one Rh adatom on Rh(111) with substitutional Ir at x = 0.25 in the first atomic layer was studied in DFT (PBEsol) (remark: the added element's arrangement is assumed), where its d_min(adatom–Rh) at the saddle point of the lowest-energy hopping path equals 2.40 Å, its height above the topmost atom of the clean surface at the saddle point of the lowest-barrier hop equals 1.91 Å, its net atomic charge from Bader analysis at the saddle of the easiest hop equals 0.05 e and its magnitude of the adatom's Hirshfeld magnetic moment (spin only) at the easiest hop's transition state equals 0.00 Bohr magnetons.